DFT results

With RPBE//rev-vdW-DF2, we obtain for Ru(0001) with adsorbed cyclo-C(CHCH3)CHCHCHCHCH (remark: the same calculation in rev-vdW-DF2 missed its lab check) a formation energy referenced to gas-phase CH4 and H2 of 8.13 eV.